First-principles data

Within rSCAN, Zr₃TiB₂ (space group #8) is found to have a density of states within about 0.4 eV of the Fermi level of 0.762 states/eV per atom.

Within HSE06, N replacing O (N_{O}) in KScO₂ (space group #194) (on 1 of 16 sublattice sites) is found to have a calculated widest gap near the Fermi level of 2.228 eV, a calculated gap between filled and empty levels of 2.103 eV, a net spin moment of the cell of 1 μB and a largest spin moment on one atom of 0.682 μB.

Within r2SCAN, Nb12AlSi5C6 (space group P-62m) (remark: doubtful: the average over energy may be far from the value at the Fermi level itself, and can even change the other way) is found to have a density of states within about 0.4 eV of the Fermi level of 0.361 states/eV per atom.

Within HSE06, Hf replacing Y (Hf_{Y}) in Y₆MoO₁₂ (space group #148) (on 1 of 12 sublattice sites) (remark: doubtful: two programs disagree under PBEsol) is found to have a largest spin moment on one atom of 0.602 μB.

the (0001) rhombohedral HoOF surface (film thickness 6.3 Å) was studied in HSEsol, where its ionization potential equals 7.3 eV.

A freestanding sheet of ZrP₂O₆F₂ (space group #164) (1 ML) was studied in rVV10, where its energy of formation equals -2.8 eV per atom.

the (010) Ga₂AlAsSe₃ surface (space group #8) (film thickness 5.8 Å) was studied in r2SCAN (remark: doubtful: the cell's symmetry or starting geometry may have kept it from a lower structure), where its surface energy equals 0.6 J/m².

A (100) surface slab of Ru₂Co₃ (t_film ≈ 11 Å, surface ∥ parent {211}_cubic, outermost Ru → Ag) was studied in HISS, where its calculated band gap equals 0.0 eV.

LaAu₂ZnAl₂ (space group #164) was studied in v2-sregTM, where its density of states within about 0.2 eV of the Fermi level equals 0.504 states/eV per atom.

WSi₂C₃ (space group #44) was studied in HISS, where its density of states within about 0.2 eV of the Fermi level equals 0.227 states/eV per atom.

Within HISS, the (110) In₅Sn₆ surface (space group #12) (film thickness 16.2 Å) is found to have a work function of 4.2 eV.

A neutral Cl self-interstitial (Clᵢ) in CsRbK₂Cl₄ (space group #10) (supercell size: 32 atoms, reference: pure elements) was studied in HSE06 (remark: doubtful: it includes the strain energy of another functional's geometry), where its defect formation energy equals 1.3 eV.

Within MS-B86bl, Ir replacing Pt (Ir_{Pt}) (next to 3 Pt and 3 Te) in mitrofanovite Pt₃Te₄ (space group #166) (on 1 of 12 sublattice sites) (remark: doubtful: it includes the strain energy of another functional's geometry) is found to have a substitution energy of 0.9 eV.

Within r²SCAN+rVV10, Ru replacing Rh (Ru_{Rh}) in RhIn₂ (space group #123) (on 1 of 8 sublattice sites) is found to have a density of states within about 0.4 eV of the Fermi level of 0.453 states/eV per atom.

Within HSE06+D3(BJ), TaWMoSe₆ (space group #8) is found to have a calculated band gap of 0.0 eV.

Ca₃Al₂Ge₄ (space group #12) was studied in r2SCAN, where its volume equals 22 Å³ per atom.